Computed values

| formula | space group | functional | average volume per atom [Å^3/atom] |
|---|---|---|---|
| Be$_3$Cd$_3$S$_5$Se | P3m1 | PET-MAD-S 1.6 (machine-learned potential) | 20 |
| Al₄NdNi | Cmcm, #63 | DFT (PBE) | 18 |